Simulation summary

Task: estimate the transition-state theory with Eckart tunneling on CCSD(T)//ωB97X-D3(BJ) result for vapor-phase BCl3 addition to WOCl4 producing W(BCl2O)Cl5 (remark: not checked against measurements; may be far slower at low pressure; its basis overbinds saddles with such heavy atoms, so the barrier is probably too low).
Answer: log10 of the high-pressure-limit rate constant (cm³ molecule⁻¹ s⁻¹) at 100 °C -21.9, log10 of the high-pressure-limit rate constant (cm³ molecule⁻¹ s⁻¹) at 200 °C -20.4, log10 of the high-pressure-limit rate constant (cm³ molecule⁻¹ s⁻¹) at 300 °C -19.5 and log10 of the high-pressure-limit rate constant (cm³ molecule⁻¹ s⁻¹) at 400 °C -18.7

Task: estimate the scalar-relativistic MP2 result for an isolated Si⁰–Sn⁰ atom pair (CM-frame energies, classical scattering off the repulsive wall of the lowest electronic state found) (remark: not checked against measurements).
Answer: transport cross section at 100 eV 3.85 Å², transport cross section at 300 eV 2.35 Å² and transport cross section at 1000 eV 1.23 Å²

Q: What does rev-vdW-DF2//r2SCAN+rVV10 give for tetrakis(tert-butoxo)hafnium adsorbed on a full inhibitor layer of acetylacetone (enol) (bound by Hacac → C5H7O2* + ½ H2; 2.7 per nm²), less one molecule per cell, on bare W(110) slab (slab cell with a surface area of 1.48 nm²) (remark: not checked against measurements; its electronic state is in doubt)?
A: The adsorption energy for molecular (undissociated) adsorption, negative if favorable is -0.88 eV.

Task: estimate the DD-RSH-CAM result for an arsenic substitutional on oxygen in polar orthorhombic ZrO2 (site 4a, local environment Zr: 3, O: 1, mean bond length at the site 2.23 Å).
Answer: As–O nearest-neighbour bond length for charge +5 1.77 Å, As dopant offset from the lattice site at q = +5 1.62 Å, As–O nearest-neighbour bond length for charge +3 1.82 Å, As dopant offset from the lattice site at q = +3 1.28 Å, As–O nearest-neighbour bond length for charge +1 1.87 Å and As dopant offset from the lattice site at q = +1 0.76 Å

Task: estimate the HSE06 + transition-state theory with a kT/h prefactor result for near-interface regular oxygen atom, a-HfO2 on a-InGa3Zn2O8 (3.4 Å into the amorphous HfO2 from interface 1, total charge +1, reaction: O-H → H on another O, sought towards the channel's middle) (remark: one path at one site in one model; an end point may not be fully relaxed; may include a change elsewhere in the stack; the path dips below its end; not checked against measurements).
Answer: log10(k_rev/s⁻¹) with zero-point energy correction at 125 °C 3.4 and log10(k_rev/s⁻¹) with zero-point energy correction at 400 °C 7.5

Q: What does rev-vdW-DF2//r2SCAN+rVV10 give for the etch step (*Si)GeH2(OH) + HF(g) → *SiH + GeH2F(OH)(g) (HF breaking the last Ge-Si back bond) on Si(111) covered by 1 ML H (one per top Si atom) (A = 1.15 nm² per surface cell) (remark: not checked against measurements)?
A: The ΔE_ads before reaction (negative if bound) is -0.52 eV, the ΔEr from isolated reactants to desorbed products is -0.21 eV, the energy change from the separated reactants to the products as adsorbed, desorption not included is -0.39 eV and the product desorption energy is 0.17 eV.

Task: estimate the r2SCAN+rVV10 result for the band of the antisymmetric Si-O stretch of O bonded to Hf and two Si (the lower in wavenumber of 2 such; one mode per cell) at the reacting site after the step HfCl4 → HfCl3* + Cl* on bare α-quartz SiO2(0001), closed by siloxane bridges (1.4 nm² cell) (remark: such values missed their lab check in r2SCAN+rVV10; the product may have lower forms).
Answer: ν̃_harm 997 cm⁻¹

Q: What does rev-vdW-DF2 on r2SCAN+rVV10 geometries give for the reaction Ga-O + HF → Ga-F + H-O of one molecule with one Ga-O bond in amorphous InGaZnO4 (at one 1.9 Å bond picked as typical, with the attacked Ga bonded to 5 O, and the leaving O to 1 Ga and 3 In at angles of 95°, 97° and 134° to the bond) (remark: the same calculation in r2SCAN+rVV10 missed its lab check on reaction energies; a learned potential made the glass; other bonds change too; the search is unsure in glasses with a metal; the molecule falls apart with no barrier; the attacked bond doesn't fully break)?
A: The ΔEr with respect to the isolated gas molecule and the empty glass host (exothermic if < 0) is 0.16 eV.

Q: What does HSE06 give for Ta on In's site in In3AlAs4 in P-43m (an ordered alloy) (remark: spin-orbit coupling matters here, and is left out; less sure for a partly filled d or f shell)?
A: The (1+/2+) defect level above the top of the valence band is 0.32 eV, the (1+/2+) defect level below the bottom of the conduction band is 0.72 eV, the (0/1+) defect level above the top of the valence band is 0.85 eV and the (0/1+) defect level below the bottom of the conduction band is 0.19 eV.

Task: estimate the r2SCAN+rVV10//rev-vdW-DF2 result for the (110) surface of CuAl2 in I4/mcm (outer planes as cut: Al/Al2/Al/Cu2 at depths of 0.0/1.4/2.7/3.5 Å, axes: 6.0 × 6.0 × 4.9 Å) (remark: not checked against measurements).
Answer: vacuum work function 4.33 eV

Task: estimate the HSE06 on r2SCAN+rVV10 geometries result for lanthanum-doped Hf0.5Zr0.5O2, monoclinic P21/c polymorph, 6.25% cation-site substitution, 1.56% of O sites vacant as compensation (epitaxially strained to the (111) plane of the polar phase at -3% biaxial strain, in its own lowest-energy orientation, single Hf15Zr15La2O63 SQS) (remark: not checked against measurements).
Answer: HOMO offset relative to the polar Pca2_1 film, with levels aligned at the anions -0.05 eV and ΔE_CBM vs polar Pca21 film (anion alignment) -0.13 eV

Q: What does RPBE on rescaled r2SCAN geometries give for a free-standing 1.82 nm thick (110) film of NiAl in Pm-3m (9 atomic layers) (remark: this method missed its lab check on elements' work functions)?
A: The work function is 4.64 eV.